Simulation summary

chalcopyrite BeGeAs<sub>2</sub>, absolute temperature 300 K by DFT (r2SCAN) → phononic part of the thermal conductivity 46 W m-1 K-1, lattice thermal conductivity without isotope scattering 49 W m-1 K-1, lattice thermal conductivity at a crystallite size of 100 nm 14 W m-1 K-1, lattice component of thermal diffusivity 26 mm²/s, C<sub>V</sub> per unit volume 1.79 MJ/(m³ K), heat-capacity-weighted relative anharmonic linewidth (% of phonon frequency) 0.24
Nb<sub>2</sub>Ru<sub>3</sub>Ge<sub>2</sub> (R3m, no. 160), electrons by HSE06+SOC → Seebeck coefficient at room temperature and a carrier concentration of 1e+18 cm⁻³ -446 μV/K, Seebeck coefficient at room temperature and a carrier concentration of 1e+19 cm⁻³ -252 μV/K, Seebeck coefficient at room temperature and a carrier concentration of 1e+20 cm⁻³ -88 μV/K, Seebeck coefficient at room temperature and a carrier concentration of 1e+21 cm⁻³ -23 μV/K
Li<sub>2</sub>CeN<sub>2</sub> (P-3m1, no. 164) by DFT (r2SCAN) → mean Li on-site force constant 70 N/m, mean Ce on-site force constant 260 N/m, mean N on-site force constant 123 N/m
HP-Bi<sub>2</sub>O<sub>3</sub> (P31c, no. 159), electrons by HSE06+SOC → peak thermoelectric power factor per relaxation time at room temperature 3.4 ×10¹⁰ W/(m K² s), peak thermoelectric power factor per relaxation time at 600 K 11 ×10¹⁰ W/(m K² s), peak thermoelectric power factor per relaxation time at 900 K 19 ×10¹⁰ W/(m K² s)